r2SCAN meta-GGA gives AlMoSb [I4mm] an interband ε2 (0.5 eV) of 4.9, an interband ε2 (0.75 eV) of 4.4, an interband ε2 (1 eV) of 4.7, an interband ε2 (1.25 eV) of 7.1, an interband ε2 (1.5 eV) of 8.3 and an interband ε2 (2 eV) of 19.